- MgMnZn4 (F-43m): DFT (r2SCAN) magnetization M 0.00 Bohr magnetons per atom
- CsK2Au3As2 (R-3m): DFT (r2SCAN) enthalpy of formation -0.61 eV per atom